{"formula": "KBiIn2Cl6", "sg": "R3", "xc": "HSE", "calculated E_g [eV]": 3.47}
{"formula": "Ba2Ca2Bi2Se", "sg": "I4/mmm", "xc": "HSE", "calculated E_g [eV]": 0.94}
{"formula": "LiCl·2H2O", "sg": "P21/c", "xc": "HSE", "calculated E_g [eV]": 6.80}
{"formula": "Ce3Pm4SmN8", "sg": "R-3m", "xc": "HSE", "remark": "4f levels left out", "calculated E_g [eV]": 0.00}
{"formula": "La8C3NCl4", "sg": "R-3m", "xc": "r²SCAN", "calculated E_g [eV]": 0.00}
{"formula": "MnGeO4", "sg": "I41md", "xc": "HSE", "calculated E_g [eV]": 2.55}
{"formula": "CaGdCuSe2S", "sg": "Cmcm", "xc": "HSE", "calculated E_g [eV]": 1.78}
{"formula": "C28H26N4O6", "sg": "P-1", "xc": "HSE", "calculated E_g [eV]": 3.31}